First-principles data

formula & space group & functional & remark & alloy formation energy referenced to the Im$\bar{3}$m phases of molybdenum and gold [meV per atom] \\
\hline
MoAu3 & Fm-3m & PBEsol & not the ground state; doubtful: the cell and its end members may not have kept one structure & 341.9 \\